| Crystal | Symmetry | Case | Functional | Remark | Result |
|---|---|---|---|---|---|
| low-density amorphous InGaZnO₄ (5.53 g/cm³) | - | In atom (bonded to 5 O at 2.06 to 2.43 Å), defect-free, quenched sample 6 | r2SCAN | such values missed their lab check, which had only other elements; a learned potential made the glass | ¹¹⁵In C_Q -249 MHz; electric-field-gradient (EFG) asymmetry η 0.57 |
| baddeleyite-type hafnium dioxide | - | interstitial Hf, net spin 0 μB at charge +4 and 1 μB at charge +3 | HISS | an unsure charge correction; the host also self-traps holes; such values missed their lab check | photoluminescence linewidth at 0 K for recombination of a valence-band hole with the defect in charge state +3 0.51 eV |
| a-SiO₂ slab with 4.1 surface OH per nm² | - | MoOF4 adsorbed on a full inhibitor layer of acetic acid (bound by AcOH + OH* → C2H3O2* + H2O; 3.4 per nm²), 1.45 nm² cell | transition-state theory on r2SCAN+rVV10 | not checked against measurements; one patch of a glass that a learned potential made; the slab has a lower form; with estimated vibrations | k_B T² d ln k_des/dT for molecular desorption at 400 °C 1.12 eV; log10(A_des / s⁻¹) for molecular desorption at 400 °C 17.9; log10 of the molecular desorption rate constant in s⁻¹ at 250 °C 7.1; log10 of the molecular desorption rate constant in s⁻¹ at 400 °C 9.5; log10 of the molecular desorption rate constant in s⁻¹ at 550 °C 11.0 |
| amorphous HfF₄ model | - | reaction HfH2* + F* + H2(g) → HfH3* + HF(g) at a top Hf atom (originally bonded to 6 F), 1.39 nm² cell | ωB97M-V//r2SCAN+rVV10 | not checked against measurements; includes a rearrangement of the surface; one site of one small amorphous model | reaction energy for uptake of the ligand 1.93 eV |
| clean AlN(101̄0) slab | - | surface Al atom (bonded to 3 N, and to Br of the adsorbate; 0.1 Å below the adsorbate-free surface's top heavy atom) beside intact adsorbed HBr, coverage 1.08 per nm² | PBEsol ΔSCF on r2SCAN+rVV10 geometries | its lab check passed, but had no case like this; at best metastable, as a reacted form is lower | Al 2p3/2 core-level shift with respect to the substrate line 0.63 eV |
| wurtzite cadmium(II) sulfide | - | Si dopant on a S site, in the growth that favours it most, with chemical potentials relative to the elements of 0 eV for Si and -1.57 eV for S | r2SCAN+rVV10 with HSE06 band edges | not checked against measurements | defect formation energy at mid-gap 2.95 eV |
| interstitial H in amorphous In-Ga-Zn oxide (In:Ga:Zn = 4:2:3) | - | - | r2SCAN | a learned potential made the glass; not checked against measurements; some of its traps are shallow in r2SCAN, and may ionise in a larger cell | σ[E(OH + 2 adjacent trapped e⁻) − E(hydride)] across sites for q = -1 0.35 eV |
| gaseous MoCp2H2 | - | name: bis(cyclopentadienyl)dihydridomolybdenum | r2SCAN-D4//ωB97X-D3(BJ) | not checked against measurements | vertical ionization energy 6.29 eV; adiabatic ionisation potential (AIP) 6.11 eV |
| gaseous AlBr3(CO) | - | name: tribromo(carbonyl)aluminium | B2GP-PLYP-D3(BJ)//ωB97X-D3(BJ) | not checked against measurements | vertical ionization energy 10.33 eV; adiabatic ionisation potential (AIP) 9.93 eV; VEA 0.40 eV; electron affinity E(optimized neutral) − E(optimized anion) 1.67 eV; vertical detachment energy of the anion 2.72 eV |
| free-standing monolayer h-BN with a six-atom hole (one ring) whose 6 rim atoms each carry one H | - | in a periodic sheet of 72 atoms | r2SCAN+rVV10 | - | vacuum-referenced HOMO energy -6.09 eV; ε_LUMO relative to E_vac -1.19 eV |
| gaseous GaF2(NCMe) | - | name: (acetonitrile)difluorogallium | ωB97M-V//ωB97X-D3(BJ) | not checked against measurements | adiabatic ionisation potential (AIP) 6.74 eV |
| reaction in water of the H₂PO₄⁻ anion with the silicon nitride model compound SiF₃-N(SiH₃)₂ to break the Si–N bond | - | 3 further explicit waters, etchant at 1 mol/L, associative path | ωB97M-V/C-PCM//B3LYP-D4 | this method missed its lab check | Gibbs energy change ΔG for forming the prereaction complex from the separated reactants at 25 °C 32.9 kJ mol⁻¹; ΔG of TS1 for Si-O bond formation at 25 °C with respect to the separate reactants 40.1 kJ mol⁻¹; free energy of intermediate 1 (adduct) at 25 °C with respect to the separated reactants 38.1 kJ mol⁻¹; Gibbs free energy of the second transition state (H transfer) relative to the separated reactants at 25 °C 41.9 kJ mol⁻¹; second-intermediate free energy referenced to the free reactants (adduct, 25 °C) -22.7 kJ mol⁻¹; G(TS3, Si-O forming) − G(separated reactants) at 25 °C 3.5 kJ mol⁻¹ |
| cubic diamond (carbon) | - | interstitial K | HSE06 | the carriers may be the host's own; a lower state may be missing; a further charge may be stable; this method missed its lab check | most positive stable charge state 1 e; lowest stable charge state 0.00 e |
| SiMe2(NMe2)2 adsorbed on bare Ru(0001) | - | coverage 0.99 per nm², intact | r2SCAN+rVV10 | this method missed its lab check | E_ad (negative values indicate attraction to the surface) -2.08 eV |
| zinc blende gallium(III) arsenide | F4̄3m | interstitial Al, charge +1, no free-carrier scattering, 1e20 defects/cm³ | r2SCAN + T-matrix and Boltzmann transport | this method missed its lab check on dopants that give free carriers; the defect's scattering is probably a little low | average phonon-defect scattering rate at 0.5 THz due to force-constant changes only 0.043 ns⁻¹; average phonon-defect scattering rate at 1 THz due to force-constant changes only 1.0 ns⁻¹; average phonon-defect scattering rate at 1.5 THz due to force-constant changes only 29 ns⁻¹; average phonon-defect scattering rate at 2 THz due to force-constant changes only 81 ns⁻¹; average phonon-defect scattering rate at 3 THz due to force-constant changes only 78 ns⁻¹; average phonon-defect scattering rate at 4 THz due to force-constant changes only 94 ns⁻¹ |
| unsupported (100) nanosheet comprising 5 cationic layers of t-ZrO₂ (P42/nmc) | - | indexed on a 3.6 × 3.6 × 5.2 Å cell, bare | r2SCAN+rVV10 | not checked against measurements | layer-averaged cation Bader charge (cation layer 1 from the surface, mean of top and bottom) 2.62 e; layer-averaged cation Bader charge (cation layer 2 from the surface, mean of top and bottom) 2.68 e; layer-averaged cation Bader charge (cation layer 3 from the surface, mean of top and bottom) 2.66 e |